Calculated properties

crystal  symmetry  case  theory  result
ScSbSTe₂  Cm  2D sheet, 1 layer  PBE+D3(BJ)  mean NN distance 2.751 Å; out-of-plane distance between the outermost atoms 7.096 Å; lattice constant a 3.977 Å; length of lattice vector b 7.024 Å
Nb₄S₂Te₅Se  -  2D sheet  GGA-PBEsol  mean NN distance 2.579 Å; out-of-plane distance between the outermost atoms 3.935 Å; lattice constant a 6.940 Å; length of lattice vector b 12.19 Å; avg. distance from Se to its 3 NNs 2.581 Å; avg. distance from Te to its 3 NNs 2.801 Å
SnPdNiAu  P3m1  (112̄0) slab, 8.0 Å film  GGA-PBEsol  mean NN distance 2.503 Å; film thickness t from the outermost nuclear positions 6.374 Å; shortest interatomic distance 2.471 Å
VTiS₂  -  (010)-oriented slab, about 12 Å thick (on the ordered crystal's own axes), with Hf for the outermost Ti  GGA-PBEsol  mean NN distance 2.355 Å; out-of-plane distance between the outermost atoms 10.92 Å; substituent–host NN distance in the slab 2.372 Å
Ga2Al2P3As  Cm  (010) surface, 9.8 Å film  GGA-PBE  mean NN distance 2.367 Å; film thickness t from the outermost nuclear positions 8.476 Å; shortest interatomic distance 2.307 Å
PdPtMgCa₂  Imm2  (100) slab, 8.7 Å film  GGA-PBE  mean NN distance 2.737 Å; film thickness t from the outermost nuclear positions 6.676 Å; shortest interatomic distance 2.593 Å
PtAl  P4/mmm  (110) surface, 6.8 Å film  GGA-PBE  mean NN distance 2.636 Å; film thickness t from the outermost nuclear positions 4.633 Å; shortest interatomic distance 2.584 Å
GaCo  -  (110)-oriented slab, about 12 Å thick, with Al for the outermost Ga  GGA-PBE  mean NN distance 2.454 Å; out-of-plane distance between the outermost atoms 10.38 Å; substituent–host NN distance in the slab 2.512 Å